transition-state theory on optB88-vdW//r²SCAN+rVV10 (no better than guessing on published processes) predicts that the initial uptake of bis(tert-butylimido)bis(dimethylamido)molybdenum after the inhibitor ethanol (100 Pa; a layer with a one-molecule gap in each cell wherever it stays) on bare Mo(110) versus amorphous Si3N4 with 4.3 NH2 and 4.3 NH per nm² (precursor at 10 Pa) (remark: r2SCAN+rVV10 missed its lab check on sticking probabilities; first steps on ideal surfaces, not a film's selectivity; one patch of a glass that a learned potential made; the slab has a lower form; this approach missed its lab check on selectivity; uptake on Mo(110) is rough; uptake on Si3N4 is rough) has a log10(R_Mo(110)/R_Si3N4) for uptake at 150 °C of -25.5, a log10(R_Mo(110)/R_Si3N4) for uptake at 250 °C of -21.1 and a log10(R_Mo(110)/R_Si3N4) for uptake at 350 °C of -18.3.